Computed values

GaSb:Ge (F-43m, N_Ge = 5.5×10²⁰ cm⁻³, 3.12% of Sb sites) (neutral dopant repeated periodically, cell clamped at the dopant-free r2SCAN+rVV10 lattice, SO coupling ignored) was studied in TASK on r2SCAN geometries (remark: not checked against measurements), where its energy difference between the valence band edge and the Fermi level (E<sub>v</sub> − E<sub>F</sub>) equals 0.268 eV and its E<sub>CBM</sub> − E<sub>F</sub> equals 1.130 eV.
2H-MoS<sub>2</sub> (P63/mmc) substitutionally doped with phosphorus to 5.8×10²⁰ cm⁻³ (1.56% of the sulfur sites) (layered bulk, neutral dopants in a periodic supercell, undoped r2SCAN+rVV10 lattice parameters, without SOC) was studied in TASK on r2SCAN+rVV10 geometries (remark: not checked against measurements), where its E<sub>VBM</sub> − E<sub>F</sub> (pristine host, rigid bands, equal hole concentration) equals 0.335 eV and its Fermi-level density of states N(E<sub>F</sub>) for the same number of holes in rigid host bands equals 2.8e+21 per eV per cm³.
Within HSE06 on r2SCAN geometries, GaAlAs2 (P-4m2) with Si on 6.25% of the As sites (1.4×10²¹ cm⁻³) (ordered alloy, periodic array of neutral dopants, at the undoped r2SCAN lattice, no spin-orbit coupling) (remark: not checked against measurements) is found to have an energy difference between the valence band edge and the Fermi level (E<sub>v</sub> − E<sub>F</sub>) of 0.242 eV and an E<sub>CBM</sub> − E<sub>F</sub> of 1.953 eV.
InAlP2 (P-4m2) with C on 1.56% of the P sites (3.4×10²⁰ cm⁻³) (ordered alloy, periodic array of neutral dopants, at the undoped r2SCAN lattice, no spin-orbit coupling) was studied in LAK on r2SCAN geometries (remark: not checked against measurements), where its E<sub>VBM</sub> − E<sub>F</sub> (pristine host, rigid bands, equal hole concentration) equals 0.142 eV and its Fermi-level density of states N(E<sub>F</sub>) for the same number of holes in rigid host bands equals 4.5e+21 per eV per cm³.
InAlP<sub>2</sub> (P-4m2) containing 1.4×10²¹ Be atoms/cm³ in place of 12.5% of the Al atoms (non-SOC calculation, ordered alloy host at its undoped r2SCAN lattice constants, periodic neutral impurity array) was studied in HSE06 on r2SCAN geometries (remark: not checked against measurements), where its energy difference between the valence band edge and the Fermi level (E<sub>v</sub> − E<sub>F</sub>) equals 0.316 eV and its E<sub>CBM</sub> − E<sub>F</sub> equals 2.527 eV.
Within LAK on r2SCAN geometries, AlSb:Zn (F-43m, N_Zn = 5.4×10²⁰ cm⁻³, 3.12% of Al sites) (neutral dopant repeated periodically, cell clamped at the dopant-free r2SCAN+rVV10 lattice, SO coupling ignored) (remark: not checked against measurements) is found to have an energy difference between the valence band edge and the Fermi level (E<sub>v</sub> − E<sub>F</sub>) of 0.172 eV and an E<sub>CBM</sub> − E<sub>F</sub> of 1.772 eV.
2H-MoTe2 (P63/mmc) with Ta on 4.17% of the Mo sites (5.4×10²⁰ cm⁻³) (bulk layered crystal, periodic array of neutral dopants, at the undoped r2SCAN+rVV10 lattice, no spin-orbit coupling) was studied in HSE06 on r2SCAN+rVV10 geometries (remark: not checked against measurements), where its E<sub>VBM</sub> − E<sub>F</sub> (pristine host, rigid bands, equal hole concentration) equals 0.141 eV and its Fermi-level density of states N(E<sub>F</sub>) for the same number of holes in rigid host bands equals 7.5e+21 per eV per cm³.
heavily carbon-doped BAs (F-43m, 2.3×10²¹ dopant atoms/cm³ on 6.25% of the arsenic sites) (periodically repeated neutral dopants, lattice constants fixed at the undoped r2SCAN values, no SOC) was studied in r2SCAN (remark: not checked against measurements), where its E<sub>VBM</sub> − E<sub>F</sub> (pristine host, rigid bands, equal hole concentration) equals 0.596 eV and its Fermi-level density of states N(E<sub>F</sub>) for the same number of holes in rigid host bands equals 6.4e+21 per eV per cm³.
BAs (F-43m) with Mg on 1.56% of the B sites (5.7×10²⁰ cm⁻³) (periodic array of neutral dopants, at the undoped r2SCAN lattice, no spin-orbit coupling) was studied in HSE06 on r2SCAN geometries (remark: not checked against measurements), where its energy difference between the valence band edge and the Fermi level (E<sub>v</sub> − E<sub>F</sub>) equals 0.200 eV and its E<sub>CBM</sub> − E<sub>F</sub> equals 1.838 eV.